We ran RPBE//r²SCAN+rVV10 on the etch step (*O)2SiCl2 + HCl(g) + H2O(g) → (*O)SiCl3 + *OH + H2O(g) (HCl breaking the Si-O back bond, with H2O as the proton's relay; once the site has reacted with 1 HCl) on α-cristobalite SiO2(101) surface with a coverage of 4.9 Cl/nm² (1.63 nm² slab model) (remark: not checked against measurements) and found that its co-adsorption energy of both molecules before reaction (negative if bound) is 0.04 eV, its reaction energy (from the separated reactants to the separated products) is 1.32 eV, its reaction energy (from the separated reactants to the separated products, at the best site found) is 0.29 eV and its reaction energy (from the separated reactants to the adsorbed products, before desorption) is 1.25 eV.